Calculated properties

Pb2HfTiO6 (space group I4/m), +1.5% uniaxial strain along [100] by MACE-MPA-0 (machine-learned potential) → strain energy 1.728 meV per atom, longitudinal stress in uniaxial tension (+) or compression (−) 2.757 GPa
SrRuN2 (space group No. 129) by optB88-vdW → calculated electronic band gap 0.0 eV